DFT results

Formula & Symmetry & Method & Result \\
\hline
Fe3Mn3Pd2Zr4 & P-6m2, hexagonal & r2SCAN & formation enthalpy -0.27 eV per atom \\
vanadyl arsenate (VO(AsO4)) & Pnma, orthorhombic & r2SCAN+rVV10 & net magnetization 0.00 μB per atom \\